Within r2SCAN+rVV10, a free-standing (112) film of 8 cation layers cut from tetragonal (P42/nmc) ZrO2 (indexed on a 3.6 × 3.6 × 5.2 Å cell, with 1 × (3 O replaced by 2 N) on each face per 37 Å² cell) (remark: not checked against measurements; it may have no barrier to the lower form; only metastable) is found to have an expansion (+) or contraction (−) of the 1–2 cation layer spacing relative to bulk (numbering starts at the face with the higher vacuum level) of -21.5 %, an expansion (+) or contraction (−) of the 2–3 cation layer spacing relative to bulk (numbering starts at the face with the higher vacuum level) of 8.2 %, an expansion (+) or contraction (−) of the 3–4 cation layer spacing relative to bulk (numbering starts at the face with the higher vacuum level) of -1.2 %, an expansion (+) or contraction (−) of the 4–5 cation layer spacing relative to bulk (numbering starts at the face with the higher vacuum level) of 1.1 %, an expansion (+) or contraction (−) of the 5–6 cation layer spacing relative to bulk (numbering starts at the face with the higher vacuum level) of 0.6 % and an expansion (+) or contraction (−) of the 6–7 cation layer spacing relative to bulk (numbering starts at the face with the higher vacuum level) of 5.1 %.

Within r2SCAN+rVV10, a Pca2_1 HfO2 (011) slab in vacuum (8 cation layers) (polar c axis, OH⁻ groups added to the positive face and H⁺ ions to the negative face, 1 of each per 37 Å² surface cell) (remark: not checked against measurements) is found to have a relaxation of the metal-layer spacing d_1,2 compared with the bulk crystal (first layer on the positive side of the polarization) of -22.2 %, a relaxation of the metal-layer spacing d_2,3 compared with the bulk crystal (first layer on the positive side of the polarization) of 10.8 %, a relaxation of the metal-layer spacing d_3,4 compared with the bulk crystal (first layer on the positive side of the polarization) of -3.2 %, a relaxation of the metal-layer spacing d_4,5 compared with the bulk crystal (first layer on the positive side of the polarization) of 2.5 %, a relaxation of the metal-layer spacing d_5,6 compared with the bulk crystal (first layer on the positive side of the polarization) of -2.3 % and a relaxation of the metal-layer spacing d_6,7 compared with the bulk crystal (first layer on the positive side of the polarization) of 4.7 %.